Computed values

non-crystalline B₁₂.₈Al₁₂.₄Si₁₂.₄O₆₂.₅ was studied in r2SCAN (remark: a learned potential made the glass), where its static dielectric constant equals 4.907.